At the r²SCAN level, CoPSe (space group No. 31) shows a shear modulus G of 111 GPa and a Young modulus of 265 GPa.
At the r2SCAN+U level, Cd5Fe18O32 (space group No. 160) shows a shear modulus G of 52 GPa and a Young modulus of 141 GPa.
At the r²SCAN level, LuOsPd (space group No. 1) shows a mean atomic volume of 17.8 Å³/atom.
At the r²SCAN level, AlMo2N5 (space group No. 2) shows an enthalpy of formation of -0.61 eV per atom.
According to HSE06, Sr3Ca3Al4Te2O18 (space group P321) has a theoretical smallest direct band-gap energy Eg,dir of 3.85 eV and a theoretical electronic band gap Eg with SOC included of 3.80 eV.
At the the RPA on formation and cohesion (on r2SCAN's orbitals) level, Re2Ru3Ir7 (space group No. 38) shows a formation energy from exact exchange plus RPA correlation (EXX+RPA) of -0.16 eV per atom and a RPA atomization energy per atom of 7.34 eV per atom.
According to HSE06, MnGa(AsO4)2 (space group No. 82) has a theoretical smallest direct band-gap energy Eg,dir of 3.63 eV, a theoretical density of 3.41 g/cm³ and an E_compound − E_competing phases of 49 meV per atom.
At the r²SCAN level, Ba2CaRuSb3 (space group P-1) shows an enthalpy of formation of -0.91 eV per atom.
According to r2SCAN+U, tetragonal spinel Cu2GeO4 has a theoretical density of 5.88 g/cm³ and an E_compound − E_competing phases of 16 meV per atom.
At the HSE06 level, Mn2F3 (space group No. 216) shows an enthalpy of formation of -2.36 eV per atom.
According to r2SCAN+rVV10, the (211) face of Cs4Pt(N3)2 (space group No. 122) has an E_surf of 0.27 J m⁻².
According to r²SCAN, Ta3CN (space group No. 156) has an enthalpy of formation of -0.79 eV per atom.